DFT results

With transition-state theory on r2SCAN+rVV10, we obtain for HfCl4 adsorbed on a full inhibitor layer of bis(dimethylamino)dimethylsilane (bound by SiMe2(NMe2)2 → SiC4H12N* + C2H6N*; 1.1 per nm²), less one molecule per cell, on clean TiN (100) facet (1.78 nm² supercell) (remark: not checked against measurements; with estimated vibrations) a log10 A (s⁻¹), molecular desorption, 250 °C of 18.0.